First-principles data

HSE06 at r2SCAN's lattice gives a complex of a vacancy on the indium sublattice and interstitial hydrogen (V$_\text{In}$–H$_\text{i}$) in cubic indium oxide (C1 geometry, q = -2) a bond length H-O (at the defect) of 0.983 Å and a distance H···O (to the nearest acceptor that the defect's H faces) of 1.962 Å.